We ran HSE06 hybrid DFT on Sc6In2N (Fm-3m, No. 225) (+3% equibiaxial strain in (111)) and found that its density of states within about 0.2 eV of the Fermi level is 0.793 states/eV per atom.
When Cu4CoAl5 (P4/mmm, No. 123) is calculated with DFT (PBEsol), the density of states within about 0.2 eV of the Fermi level is 0.325 states/eV per atom, the spin polarisation near the Fermi level is -13.08 % and the largest spin moment on one atom is 0.454 μB.
When Sr2MgAl3 (Cm, No. 8) is calculated with optB88-vdW, the density of states within about 0.2 eV of the Fermi level is 0.486 states/eV per atom.
We ran r2SCAN meta-GGA on CrMo2C2 (R-3m) and found that its density of states within about 0.2 eV of the Fermi level is 0.489 states/eV per atom, its spin polarisation near the Fermi level is -7.16 % and its largest spin moment on one atom is 2.123 μB.
We ran DFT-LDA on Co3Pt5 (P4/mmm, No. 123) and found that its density of states within about 0.2 eV of the Fermi level is 1.001 states/eV per atom, its spin polarisation near the Fermi level is -48.45 % and its largest spin moment on one atom is 1.927 μB.
When MnCoS2 (P-4m2) is calculated with r2SCAN meta-GGA, the density of states within about 0.2 eV of the Fermi level is 0.582 states/eV per atom and the mean Fermi velocity is 2.397 10⁵ m/s.
When ZnSn2Se3 (Immm, No. 71) is calculated with DFT-LDA, the density of states within about 0.2 eV of the Fermi level is 0.110 states/eV per atom.
When BaSbAs (P21/m, No. 11) is calculated with DFT-LDA (remark: doubtful), the density of states within about 0.2 eV of the Fermi level is 0.339 states/eV per atom.